DFT results

Y2Sc3N5 [C2/m] (+1.2% shear strain between [001] and [010]) was studied in PET-OMat-S (machine-learned potential), where its strain-induced change in total energy equals 0.727 meV per atom and its shear stress equals 1.518 GPa. Zr4Ti3N7 [C2/m] (-1% biaxial strain in the (001) plane) was studied in MACE-MPA-0 (machine-learned potential), where its strain-induced change in total energy equals 3.027 meV per atom and its mean in-plane stress σ∥ (positive = tensile) equals -4.385 GPa. Within SevenNet-0+D3(BJ) (machine-learned potential), HfSn3S7Se [Pm] (+2% uniaxial strain along [100], other dimensions held) is found to have a strain-induced change in total energy of 2.767 meV per atom and an axial stress under uniaxial loading (tensile positive) of 1.949 GPa. CuGaSeTe [Cc] (-1% biaxial strain in the (100) plane) was studied in PET-OMAD-S (machine-learned potential), where its strain-induced change in total energy equals 1.707 meV per atom and its mean in-plane stress σ∥ (positive = tensile) equals -1.168 GPa. Within PET-OMAD-S+D3(BJ) (machine-learned potential), ordered Cd0.25Hg0.75Br2 [P-42m] (-1% biaxial strain in the (001) plane) is found to have a strain-induced change in total energy of 0.230 meV per atom and a mean in-plane stress σ∥ (positive = tensile) of -0.123 GPa. Within DFT-PBEsol, ScInGa2O6 [R3] (+1.5% biaxial strain in the (0001) plane) is found to have a strain-induced change in total energy of 5.553 meV per atom and a mean in-plane stress σ∥ (positive = tensile) of 5.649 GPa. Within RPBE, ordered HgSe0.2Te0.8 [Cm] (-0.5% biaxial strain in the (001) plane) is found to have a strain-induced change in total energy of 0.240 meV per atom and a mean in-plane stress σ∥ (positive = tensile) of -0.206 GPa. Within PET-OMAD-S (machine-learned potential), Mg6LuSc [P-6m2] (+1.8% shear strain between [11-20] and [0001]) is found to have a strain-induced change in total energy of 0.480 meV per atom and a shear stress of 0.381 GPa. Within SevenNet-0 (machine-learned potential), Sr2RuSnO6 [I4/m] (-1.6% uniaxial strain along [001]) is found to have a strain-induced change in total energy of 1.905 meV per atom and an axial stress under uniaxial loading (tensile positive) of -2.923 GPa. Within PET-OMat-S (machine-learned potential), Sr2NiCoO6 [P4/mmm] (-2.4% biaxial strain in the (100) plane) is found to have a strain-induced change in total energy of 10.21 meV per atom and a mean in-plane stress σ∥ (positive = tensile) of -6.042 GPa. Within PET-OMAD-S (machine-learned potential), GeSSe [Cc] (-3% uniaxial strain along [001]) is found to have a strain-induced change in total energy of 2.697 meV per atom and an axial stress under uniaxial loading (tensile positive) of -0.981 GPa. LaBrCl2 [Pm] (+1.5% uniaxial strain along [100]) was studied in SevenNet-0 (machine-learned potential), where its strain-induced change in total energy equals 0.540 meV per atom and its axial stress under uniaxial loading (tensile positive) equals 0.386 GPa. GeS (germanium monosulfide) [R3m] (-4.5% biaxial strain in the (0001) plane) was studied in optB86b-vdW, where its strain-induced change in total energy equals 26.31 meV per atom and its mean in-plane stress σ∥ (positive = tensile) equals -3.603 GPa. Within PET-OMat-S (machine-learned potential), Ag2PbSnSe4 [I-4] (+3.38% shear strain between [110] and [001]) is found to have a strain-induced change in total energy of -0.507 meV per atom and a shear stress of -0.039 GPa. Within DFT-r2SCAN, HfSiC2 [P63mc] (+1.5% biaxial strain in the (10-10) plane, other dimensions held) is found to have a strain-induced change in total energy of 7.353 meV per atom and a mean in-plane stress σ∥ (positive = tensile) of 5.810 GPa. Within GFN1-xTB (tight binding), CoNiSi4 [R-3m] (+3% uniaxial strain along [0001]) is found to have a strain-induced change in total energy of 4.064 meV per atom and an axial stress under uniaxial loading (tensile positive) of 2.818 GPa.